According to DFT-PBEsol, SnInK [F-43m, No. 216] (remark: doubtful) has a density of states within about 0.2 eV of the Fermi level of 0.057 states/eV per atom.